- alpha-quartz O₂Si in #154, hydrogen–fluorine complex (Hᵢ–Fᵢ), in its lowest form at each charge: DFT-HSE06 (remark: the pair may not be bound; not checked against measurements) transition level above valence band (0/-2) 6.55 eV, pressure coefficient of the transition level's height above the valence band (0/-2) -23 meV/GPa, pressure coefficient of the transition level's depth below the conduction band (0/-2) 128 meV/GPa
- interstitial Co in a-SiN:H with 20 at.% H, mean over cells' lowest sites: DFT-r2SCAN (remark: not checked against measurements; the glass is a bond-switching model; the guest binds to a flaw of the glass in some cells) transition level above valence band (+2/+1) 0.85 eV
- zinc-blende InP in F-43m, Na on In's site: DD-RSH-CAM transition level above valence band (-1/-2) 0.62 eV, transition level below conduction band (-1/-2) 0.83 eV
- O₂Zr in #137, silicon at an interstitial site (Siᵢ): r2SCAN with HSE06 band edges (remark: a lower state may be missing; the guest may have taken a host atom's site; an unsure finite-size correction; the host's gap may be too narrow) transition level above valence band (+4/0) 4.65 eV, transition level below conduction band (+4/0) 1.06 eV
- sinoite (N₂OSi₂), antisite oxygen on the nitrogen sublattice (O_N), in its lowest form at each charge: DD-r2SCAN (remark: not checked against measurements) transition level above valence band (+1/-1) 5.57 eV, pressure coefficient of the transition level's height above the valence band (+1/-1) 21 meV/GPa, pressure coefficient of the transition level's depth below the conduction band (+1/-1) 42 meV/GPa
- Ge-I, substitutional zinc dopant (Zn_Ge): DFT-HSE06 (remark: an unsure finite-size correction; spin-orbit coupling matters here, and is left out; may be too deep; a charge may not be stable; this method missed its lab check) transition level above valence band (0/-1) 0.21 eV, transition level below conduction band (0/-1) 0.55 eV, transition level above valence band (-1/-2) 0.33 eV, transition level below conduction band (-1/-2) 0.43 eV [observed: Ge (Fd-3m): defect level above the valence band = 0.03 eV (for Zn, 300 K, acceptor), defect level above the valence band = 0.09 eV (for Zn, substitutional, acceptor, upper of two levels), defect level above the valence band = 0.03 eV (for Zn, double acceptor, first level (0/-)), defect level above the valence band = 0.1 eV (for Zn, acceptor, second level)]
- Si-I, chlorine–sulfur complex (Clᵢ–S_Si), net spin 0 μB at charge +1 and 1 μB at charge 0: DFT-r2SCAN (remark: it has rearranged away from the named sites; this method missed its lab check) transition level above valence band (+1/0) 0.65 eV, transition level below conduction band (+1/0) 0.12 eV
- 4H-CSi, vacancy–chlorine complex (Va_C–Cl_C), on the hexagonal site of C and the hexagonal site of C, net spin 0 μB at charge +1 and 1 μB at charge 0: DD-r2SCAN transition level above valence band (+1/0) 2.65 eV, transition level below conduction band (+1/0) 0.85 eV
- CaF2 in Fm-3m, Hf on Ca's site: DD-RSH-CAM (remark: spin-orbit coupling matters here, and is left out; less sure for a partly filled d or f shell; a charge may not be stable; the host's gap may be too wide) transition level above valence band (+1/0) 11.25 eV, transition level below conduction band (+1/0) 2.10 eV, transition level above valence band (0/-1) 11.47 eV, transition level below conduction band (0/-1) 1.87 eV
- interstitial Sr in a-SiN:H with 20 at.% H, mean over cells' lowest sites: DD-PBE0 on r2SCAN geometries (remark: not checked against measurements; the glass is a bond-switching model; the guest binds to a flaw of the glass in some cells; a charge between them is left out, as it didn't stay on the guest) transition level above valence band (+2/0) 2.95 eV
- cassiterite (O₂Sn), carbon at the oxygen position (C_O), in its lowest form at each charge: DD-r2SCAN (remark: not checked against measurements) transition level above valence band (+2/-1) 2.96 eV, pressure coefficient of the transition level's height above the valence band (+2/-1) 5 meV/GPa, pressure coefficient of the transition level's depth below the conduction band (+2/-1) 49 meV/GPa
- cubic Sc2O3 in Ia-3, interstitial Zn: DFT-HSE06 (remark: a lower state may be missing; the host's gap may be too narrow; this method missed its lab check) transition level above valence band (+2/0) 4.57 eV, transition level below conduction band (+2/0) 1.15 eV, transition level above valence band (0/-2) 5.34 eV, transition level below conduction band (0/-2) 0.38 eV
- YAG (Al₅O₁₂Y₃), boron at the oxygen position (B_O): DFT-HSE06 (remark: the host's gap may be too narrow) transition level above valence band (+3/+2) 4.02 eV, transition level below conduction band (+3/+2) 2.27 eV, transition level above valence band (0/-1) 4.68 eV, transition level below conduction band (0/-1) 1.61 eV, transition level above valence band (-1/-2) 5.52 eV, transition level below conduction band (-1/-2) 0.78 eV
- Se-on-W substitutional defect in suspended monolayer 2H-WSe₂ subjected to 4% equibiaxial tension: r2SCAN+rVV10 with spin–orbit coupling (remark: such values missed their lab check) transition level above valence band (+1/0) -0.21 eV, transition level below conduction band (+1/0) 1.17 eV, transition level relative to the vacuum level (+1/0) -5.47 eV, transition level above valence band (0/-1) 1.00 eV, transition level below conduction band (0/-1) -0.04 eV, transition level relative to the vacuum level (0/-1) -4.26 eV
- O₃W in #14, molybdenum at the tungsten position (Mo_W): DD-RSH-CAM (remark: less sure for a partly filled d or f shell; the carriers may be the host's own; a charge may not be stable) transition level above valence band (+2/0) 1.33 eV, transition level below conduction band (+2/0) 2.56 eV
- wurtzite AlN, technetium at the aluminum position (Tc_Al), in its lowest form at each charge: DFT-HSE06 (remark: not checked against measurements) transition level above valence band (+1/0) 2.83 eV, pressure coefficient of the transition level's height above the valence band (+1/0) 2 meV/GPa, pressure coefficient of the transition level's depth below the conduction band (+1/0) 42 meV/GPa
- single interstitial Sn atom in a-AlN, mean over cells' lowest sites: HSE06 on r2SCAN geometries (remark: not checked against measurements; a learned potential made the glass; a charge between them is left out, as it didn't stay on the guest) transition level above valence band (+4/+2) 0.92 eV
- Co on S's site in free-standing monolayer 2H-MoS2: rev-vdW-DF2 (remark: such values missed their lab check) transition level above valence band (+1/0) 0.14 eV, transition level below conduction band (+1/0) 1.59 eV, transition level relative to the vacuum level (+1/0) -6.02 eV, transition level above valence band (0/-1) 1.72 eV, transition level below conduction band (0/-1) 0.01 eV, transition level relative to the vacuum level (0/-1) -4.44 eV
- ordered Hf₀.₅Zr₀.₅O₂ in #2, titanium at an interstitial site (Tiᵢ), an ordered alloy: r2SCAN with HSE06 band edges (remark: a lower state may be missing; less sure for a partly filled d or f shell; an unsure finite-size correction; the host's gap may be too narrow) transition level above valence band (+4/+3) 2.43 eV, transition level below conduction band (+4/+3) 2.95 eV
- ordered In₀.₁₂₅Al₀.₈₇₅N in #8, molybdenum at the aluminum position (Mo_Al), an ordered alloy, on the 4b site with 4 N neighbours at a mean 1.90 Å: r2SCAN with HSE06 band edges (remark: less sure for a partly filled d or f shell; an unsure finite-size correction; the host's gap may be too narrow) transition level above valence band (+3/+2) 1.15 eV, transition level below conduction band (+3/+2) 3.38 eV
- ordered Ge₀.₂₅Si₀.₇₅ in #115, tantalum at an interstitial site (Taᵢ), an ordered alloy: G0W0 from r2SCAN + r2SCAN relaxation energies (remark: a lower state may be missing; spin-orbit coupling matters here, and is left out; less sure for a partly filled d or f shell; not converged with the cell's size; not checked against measurements) transition level above valence band (+1/0) 0.54 eV
- one N atom replacing one O atom in a-InGaZnO₄ cooled at a rate of 270 K ps⁻¹, at an O site originally bonded to Ga at 1.82 Å, In at 2.14 Å, In at 2.32 Å: DFT-r2SCAN (remark: a learned potential made the glass; not checked against measurements, and a related check on crystals missed; one site in one model) transition level above valence band (+1/-1) 0.91 eV
- an extra Mo atom in amorphous HfSiO4, mean over cells' lowest sites: HSE06 on r2SCAN geometries (remark: not checked against measurements; a learned potential made the glass; charge or spin leaves the guest in some cells) transition level above valence band (+1/0) 4.47 eV
- V_Sn in free-standing monolayer 1T-SnS₂: r2SCAN+rVV10 (remark: such values missed their lab check) transition level above valence band (-1/-2) 2.12 eV, transition level below conduction band (-1/-2) -0.17 eV, transition level relative to the vacuum level (-1/-2) -4.99 eV
- single interstitial Mo atom in a-La₂O₃, mean over cells' lowest sites: r2SCAN+rVV10 on r2SCAN geometries (remark: not checked against measurements; a learned potential made the glass; charge or spin leaves the guest in some cells) transition level above valence band (+3/+1) 2.87 eV
- beta-Si3N4 in P63/m, Sr on Si's site: DFT-HSE06 (remark: a charge may not be stable; the host's gap may be too narrow) transition level above valence band (-1/-2) 2.24 eV, transition level below conduction band (-1/-2) 3.53 eV
- bixbyite In₂O₃ in #206, vanadium at the indium position, on the In site with 6 O neighbours at a mean 2.19 Å, net spin 0 μB at charge +2 and 1 μB at charge +1: DD-r2SCAN transition level above valence band (+2/+1) 1.80 eV, transition level below conduction band (+2/+1) 1.72 eV
- α-Al₂O₃, carbon at an interstitial site (Cᵢ), net spin 1 μB at charge -1 and 0 μB at charge -2: DFT-HSE06 transition level above valence band (-1/-2) 5.43 eV, transition level below conduction band (-1/-2) 2.68 eV
- Ta3N5 in Cmcm, Ni on Ta's site, on the 8f site with 6 N neighbours at a mean 2.09 Å: DD-RSH-CAM (remark: less sure for a partly filled d or f shell; this method missed its lab check) transition level above valence band (-1/-2) 0.27 eV, transition level below conduction band (-1/-2) 2.03 eV, transition level above valence band (-2/-3) 0.88 eV, transition level below conduction band (-2/-3) 1.42 eV
- monoclinic HfO₂, lithium at an interstitial site (Liᵢ), net spin 1 μB at charge 0 and 0 μB at charge -1: HISS (remark: one charge is never the lowest (negative U); this method missed its lab check) transition level above valence band (0/-1) 6.19 eV, transition level below conduction band (0/-1) 0.38 eV
- single interstitial Mo atom in a-GeO₂, mean over cells' lowest sites: DD-PBE0 on r2SCAN geometries (remark: not checked against measurements; a learned potential made the glass) transition level above valence band (+1/0) 4.96 eV
- in-plane Se divacancy in free-standing puckered monolayer SnSe: r2SCAN+rVV10 (remark: an unsure charge correction; such values missed their lab check) transition level above valence band (+2/+1) 0.20 eV, transition level below conduction band (+2/+1) 1.19 eV, transition level relative to the vacuum level (+2/+1) -4.46 eV, transition level above valence band (0/-2) 0.99 eV, transition level below conduction band (0/-2) 0.40 eV, transition level relative to the vacuum level (0/-2) -3.66 eV